Computed values

Al(SO₄)(OH) (No. 15); r²SCAN; hole mass (at 9° from the normal to the bc plane) 1.5 m_e; hole mass (at 9° from c) 4.4 m_e; hole mass (along b) 5.2 m_e